DFT results

Q: What does r²SCAN+U give for ScCrV2O6 in No. 1?
A: The elastic constant (C45) is -3.8 GPa, the elastic constant (C46) is 2.5 GPa and the elastic constant (C56) is 2.4 GPa.

Q: What does r²SCAN+rVV10 give for Sr3Mg2Bi4 in C2/m?
A: The absorption of a small sphere in water (400 to 700 nm) is 12 μm²/μm³ and the absorption of a small sphere in water (700 to 1350 nm) is 6.5 μm²/μm³.

Q: What does r²SCAN give for BaIn2Si2 in No. 63?
A: The quadrupole coupling size (In) is 98.6 MHz, the highest NQR line (In) is 16.4 MHz, the field gradient Vzz (Si) is -0.41 ×10²¹ V/m² and the field gradient's asymmetry (Si) is 0.22.

Q: What does r²SCAN give for BaInF6 in P2/c?
A: The electron mass (at 6° from a) is 6.8 m_e.

Q: What does r²SCAN give for HfZrTi in No. 194?
A: The unscreened plasma energy of free electrons is 3.06 eV, the lowest plasmon is 16.25 eV, the sunlight absorbed by an opaque piece is 40 %, the daylight through a 10 nm film is 17 %, the width of hyperbolic range is 0.00 eV and the mean interband ε2 from 800 to 2500 nm is 44.

Q: What does r²SCAN give for Rh2CrSi in No. 139 (remark: metallic, and in good metals electrons carry most of the heat)?
A: The bulk over shear modulus is 2.46, the longitudinal sound speed is 6.27 km/s, the transverse sound speed is 3.22 km/s, the mean sound speed is 3.61 km/s, the Debye temperature is 456 K and the minimum lattice thermal conductivity is 1.3 W/(m K).

Q: What does r²SCAN give for TiCrMn2 in No. 123?
A: The shear modulus is 66.1 GPa, the Young's modulus is 154 GPa, the Poisson ratio is 0.17, the density is 6.09 g/cm³, the hydrostatic bulk modulus is 77.0 GPa and the universal anisotropy index is 0.55.

Q: What does r²SCAN+rVV10 give for Sr3BiS4 in No. 139?
A: The formation energy is -1.87 eV/atom.

Q: What does r²SCAN give for TaW6Mo5 in Immm?
A: The absorption of a small sphere in water (400 to 700 nm) is 10 μm²/μm³ and the absorption of a small sphere in water (700 to 1350 nm) is 4.5 μm²/μm³.

Q: What does r²SCAN give for BaAgIn3 in No. 107?
A: The elastic constant (C11) is 77.6 GPa, the elastic constant (C12) is 16.5 GPa, the elastic constant (C13) is 38.5 GPa, the elastic constant (C33) is 72.1 GPa, the elastic constant (C44) is 27.0 GPa and the elastic constant (C66) is 21.1 GPa.

Q: What does r²SCAN give for ZrPt3Zn2 in No. 164?
A: The reflectance (450 nm) is 44 %, the reflectance (550 nm) is 50 %, the reflectance (633 nm) is 58 % and the reflectance (650 nm) is 59 %.

Task: estimate the r²SCAN result for manganese diboride in No. 59.
Answer: net magnetic moment 0.00 μB/atom
Experimentally, MnB2 (AlB2 type, P6/mmm) has a saturation moment per atom of 0.0633 μB.

Q: What does r²SCAN give for Co4Ni5 in I4/m?
A: The states at the Fermi level is 0.94 per eV per atom.

Q: What does r²SCAN+rVV10 shifted to the HSE06 gap give for Rb2SiBrCl5 in No. 107?
A: The refractive index at long wavelengths is 1.75, the electronic permittivity is 3.06, the refractive index at 589 nm is 1.77, the birefringence at long wavelengths is 0.022, the birefringence at 589 nm is 0.026 and the Abbe number is 43.

Task: estimate the r²SCAN result for Hf4Rh3Cu in No. 139.
Answer: absorption of a small sphere in water (400 to 700 nm) 23 μm²/μm³ and absorption of a small sphere in water (700 to 1350 nm) 5.2 μm²/μm³

Task: estimate the r²SCAN+rVV10 result for In2TeSe4 in No. 87.
Answer: field gradient Vzz (In) -5.30 ×10²¹ V/m², field gradient's asymmetry (In) 0.00, quadrupole coupling size (In) 98.9 MHz, highest NQR line (In) 16.5 MHz, field gradient Vzz (Te) -126 ×10²¹ V/m² and field gradient's asymmetry (Te) 0.00